Computed values

When rock-salt CdS(100) surface (space group Fm-3m, cubic) is calculated with r2SCAN meta-GGA, the surface energy γ is 0.37 J/m^2.

We ran r2SCAN meta-GGA on Y2MgAg6(114) surface (space group I4/mmm, tetragonal) and found that its surface energy γ is 1.07 J/m^2.

We ran GGA-PBEsol on Sc2Hg2O(111) surface (space group Fd-3m, cubic) and found that its surface energy γ is 0.85 J/m^2.

We ran r2SCAN meta-GGA on BaSiC(101) surface (space group P2, monoclinic) (remark: may be polar) and found that its surface energy γ is 0.50 J/m^2.

We ran r2SCAN meta-GGA on CaTiNiPtBi2(101) surface (space group I212121, orthorhombic) (ISPIN = 1) and found that its surface energy γ is 1.08 J/m^2.

When Li2Cd3GeTe4S2(001) surface (space group P1, triclinic) is calculated with r2SCAN meta-GGA, the surface energy γ is 0.27 J/m^2.

We ran r2SCAN+rVV10 on CaSn4Te5(112) surface (space group I4/m, tetragonal) and found that its surface energy γ is 0.39 J/m^2.

We ran r2SCAN+rVV10 on the (114) surface of Cu5GaTe4 (space group I-42m) (remark: perhaps lowered by a distortion) and found that its surface energy γ is 0.24 J/m^2.

When the (0001) surface of LiBeSb (space group P63mc) is calculated with r2SCAN+rVV10, the surface energy γ is 0.71 J/m^2.

We ran r2SCAN+rVV10 on the (10-11) surface of InGe2O6 (space group P-31m) and found that its surface energy γ is 1.09 J/m^2.

We ran r2SCAN meta-GGA on YZrPd6(113) surface (space group P4/mmm, tetragonal) and found that its surface energy γ is 1.80 J/m^2.

When AlBS3(11-2) surface (space group Cc, monoclinic) is calculated with r2SCAN meta-GGA (remark: may be polar), the surface energy γ is 0.54 J/m^2.